DFT results

Calculations on Mg2Al2S3Te2 (space group P-3m1) with DD-RSH-CAM+SOC yield a theoretical smallest direct gap of 4.048 eV.

Calculations on Al<sub>2</sub>SSe<sub>2</sub> (space group Cm) with LDA yield a formation energy of -1.00 eV/atom.

Calculations on AgCu<sub>2</sub>PS<sub>4</sub> (space group Pmn2<sub>1</sub>) (+0.8% (001) biaxial strain) with GLLB-SC yield a theoretical smallest direct gap of 2.642 eV.

Calculations on FrBiF6 (space group R-3) with GGA-PBEsol (remark: without LO-TO splitting) yield a highest zone-center phonon of 531 cm-1.